DFT results

compound & symmetry & functional & result \\
\hline
Gd3InO & P-4m2 & DFT-PBEsol & elastic constant C44 48.17 GPa; highest zone-centre vibration of the computed cell 391.1 cm⁻¹; largest spin moment on one atom 6.921 μB; Poisson's ratio (Hill average) 0.247; longitudinal speed of sound in a polycrystal 4.064 km/s; transverse speed of sound in a polycrystal 2.356 km/s \\
NbFe4 & I4/mmm & PET-OMat-S (machine-learned potential) & elastic constant C44 72.69 GPa; Poisson's ratio (Hill average) 0.346; longitudinal speed of sound in a polycrystal 5.553 km/s; transverse speed of sound in a polycrystal 2.696 km/s; elastic Debye temperature 385.2 K \\